Calculated properties

At the HSE level, WMo4Rh5 (P4/mmm) shows an elastic constant C33 of 541.6 GPa, an elastic constant C44 of 206.7 GPa and a Hill-averaged Poisson ratio of 0.262.

According to GGA-PBEsol, Ir5CuAl4 (P4/mmm) has an elastic constant C33 of 388.0 GPa, an elastic constant C44 of 142.2 GPa, a Hill-averaged Poisson ratio of 0.279, a longitudinal sound velocity vl (polycrystalline) of 5.446 km s⁻¹, a polycrystalline shear wave velocity of 3.015 km s⁻¹ and a Debye temperature (elastic) of 422.9 K.